{"formula": "Mo3Rh", "sg": "P63/mmc", "xc": "r²SCAN+SOC", "calculated band gap [eV]": 0.00}
{"formula": "orthorhombic SnSi3O8", "sg": "Immm", "xc": "r2SCAN", "formation energy per atom [eV atom⁻¹]": -2.50}
{"formula": "orthorhombic ZnNiGe", "sg": "Imma", "xc": "PET-OMat-S (machine-learned potential)", "mean atomic volume [Å³ per atom]": 15.4}
{"formula": "cubic Na3TeO4Cl", "sg": "P-43m", "xc": "PBEsol", "remark": "doubtful: two programs disagree under PBEsol", "conduction-band effective mass [m_0]": 0.52}
{"formula": "CsCl-type FeCo", "case": "ε_biax = +1.2% in the (110) plane", "experiment": "unstrained FeCo (Pm-3m): ordered moment = 2.9 μB (for Fe, ordered alloy, neutron diffraction and magnetometer)", "xc": "HSE06", "electronic density of states near the Fermi level (within about 0.2 eV) [states/eV per atom]": 0.127, "spin polarization near E_F [%]": 82.51, "maximum local spin moment [μ_B]": 3.349, "strain-induced change in total energy [meV/atom]": 3.682, "avg. in-plane stress (+ = tension) [GPa]": 4.373}
{"formula": "tetragonal AlGa2InSb4", "sg": "I-4", "xc": "PBEsol", "frequency of the lowest Γ-point optical mode (negative values denote imaginary frequencies) [1/cm]": 47.94}
{"formula": "NaHCl2", "sg": "Pnnm", "xc": "PBEsol", "formation energy per atom [eV atom⁻¹]": -1.23}
{"formula": "tetragonal B3N2P", "sg": "I-4m2", "case": "under 3 GPa", "xc": "LDA", "mean atomic volume [Å³ per atom]": 7.4}
{"formula": "In2Ga2Al3N7", "sg": "R3m", "xc": "HSE06", "calculated band gap [eV]": 1.74}
{"formula": "CoPdZn10", "sg": "C2/m", "xc": "HISS", "mean atomic volume [Å³ per atom]": 13.7}
{"formula": "tetragonal CdRbP", "sg": "P4/nmm", "xc": "PBEsol", "frequency of the lowest Γ-point optical mode (negative values denote imaginary frequencies) [1/cm]": 71.25}
{"formula": "Cs3F2Br", "sg": "P-3m1", "xc": "SevenNet-0+D3(BJ) (machine-learned potential)", "remark": "without LO-TO splitting", "ω_max(Γ) [1/cm]": 193}
{"formula": "tetragonal Ga4AsP2Sb", "sg": "I-4", "xc": "BEEF-vdW", "hole effective mass (harmonic mean over directions) [m_0]": 0.091, "frequency of the highest optical mode at Γ in the computed cell [1/cm]": 340.2, "mixing energy relative to Ga4P3Sb and Ga4As3Sb in the I-42m structure [meV/atom]": -2.313}
{"formula": "TiO3", "sg": "Cmcm", "xc": "rev-vdW-DF2", "remark": "doubtful", "conduction-band effective mass [m_0]": 3.04}
{"formula": "tetragonal Al4PAs2Sb", "sg": "P-42m", "xc": "PBEsol", "formation energy per atom [eV atom⁻¹]": -0.35}
{"formula": "cubic HfMg4GeO8", "sg": "F-43m", "xc": "DD-r²SCANH", "calculated direct gap E_g,dir [eV]": 6.849}
{"formula": "epsilon-Bi2O3", "sg": "Pccn", "experiment": "Bi2O3 (α (bismite), P21/c): refractive index = 2.42 (at 589 nm)", "xc": "r²SCAN+D3(BJ)", "mean high-frequency relative permittivity": 5.129, "n_avg (long-wavelength limit, mean over directions)": 2.265}
{"formula": "tetragonal Ga2PtPdCa", "sg": "I-4m2", "xc": "PET-OMat-S (machine-learned potential)", "frequency of the lowest Γ-point optical mode (negative values denote imaginary frequencies) [1/cm]": 96.07}
{"formula": "orthorhombic PtRuO4", "sg": "Cmmm", "xc": "HSEsol", "mean atomic volume [Å³ per atom]": 10.2}
{"formula": "hexagonal ZnPdSr", "sg": "P-6m2", "xc": "PET-OMat-S (machine-learned potential)", "formation energy per atom [eV atom⁻¹]": -0.55}
{"formula": "trigonal CuNb2CS2", "sg": "P3m1", "xc": "LDA (VWN)", "electronic density of states near the Fermi level (within about 0.2 eV) [states/eV per atom]": 0.277}
{"formula": "HfGeO4", "sg": "Cmmm", "xc": "MACE-MPA-0 (machine-learned potential)", "remark": "without LO-TO splitting", "ω_max(Γ) [1/cm]": 763}
{"formula": "orthorhombic GeH3Cl", "sg": "Cmc2_1", "case": "under 4 GPa", "xc": "HSE06+BSE", "binding energy of the first direct exciton [eV]": 0.645, "lowest bright exciton energy [eV]": 5.401, "n at 589 nm including e–h interaction": 2.005}
{"formula": "trigonal AlCo2Ge2", "sg": "P-3m1", "case": "ε_biax = -2% in the (0001) plane", "xc": "PBEsol", "mean atomic volume [Å³ per atom]": 12.8}